Simulation summary

P substituting for Si at the (110) twin boundary in MnP-type NiSi, one solute atom per 0.68 nm² / RPBE (remark: not checked against measurements) / solute binding energy at the most stable site relative to a substitutional site in bulk NiSi, negative if bound: -0.08 eV